First-principles data

## trigonal Al3P2As(11-20) [P3m1], 3.9 Å thin film
MACE-MPA-0 (machine-learned potential) results
surface energy per unit area: 0.69 J/m^2

## tetragonal Cu2CdTiS4(100) [I-42m], 5.4 Å thin film
DFT (PBEsol) results
surface energy per unit area: 0.73 J/m^2

## monoclinic PdAuSn6Bi2(001) [P2], 11.7 Å thin film
DFT (PBEsol) results
surface energy per unit area: 0.43 J/m^2

## trigonal SnSi2CGe2(11-20) [P3m1], 5.6 Å thin film
DFT-LDA results
surface energy per unit area: 1.25 J/m^2